Calculated properties

| Formula | Space group | Case | Functional | Remark | Result |
|---|---|---|---|---|---|
| ZnHfO3 | Pnma | - | HSE | - | calculated Eg 4.7 eV |
| BeZn2S3 | Imm2 | (010) surface, 11.0 Å film | MGGAC | - | calculated Eg (direct) 3.997 eV |
| LiSbS | P21/m | (010) surface, 10.9 Å film | HISS+SOC | doubtful | workfunction 4.4 eV |
| Hf5Ir3 | P6_3/mcm | Au on the Ir site, x_Au = 16.7% | GGA-PBEsol | - | electronic density of states near the Fermi level (within about 0.4 eV) 0.858 states/eV per atom |
| Cu2GaZr | Fm-3m | - | r²SCAN | - | electronic density of states near the Fermi level (within about 0.4 eV) 0.284 states/eV per atom |
| AlAs4Ga2In | Amm2 | Zn on the Al site, 1 of 4 replaced | r²SCAN | - | substitutional energy 1.1 eV |
| La4YSn3 | I4/mcm | (101) surface, 5.6 Å film | HISS | - | workfunction 3.1 eV |
| CuHfS4Sc | Imma | Cl on the S site (next to 1 Cu, 1 Hf and 2 Sc), 1 of 16 replaced | rVV10 | doubtful: it includes the strain energy of another functional's geometry | substitutional energy -0.2 eV |
| MoO2Sc | R-3m | - | GGA-PBEsol | - | electronic density of states near the Fermi level (within about 0.2 eV) 0.470 states/eV per atom; Fermi velocity averaged over the Fermi surface 4.794 10⁵ m/s; isotropic shear modulus μ (Hill approximation) 86.02 GPa; Young's modulus E in the Hill approximation 224.9 GPa; stiffness matrix element C11 245.2 GPa; stiffness matrix element C12 128.1 GPa |
| CaPdAgZn | R3m | Pt substituting for Pd, 1 in 8 | r²SCAN | - | electronic density of states near the Fermi level (within about 0.4 eV) 0.373 states/eV per atom |
| AgO2Rb3STl2 | P-4m2 | - | r²SCAN | doubtful | directionally averaged hole effective mass (harmonic mean) 0.709 m₀ |
| Mo8Ta (110) | I4/mmm | t_film = 20.0 Å | HISS | - | electronic density of states near the Fermi level (within about 0.2 eV) 0.483 states/eV per atom |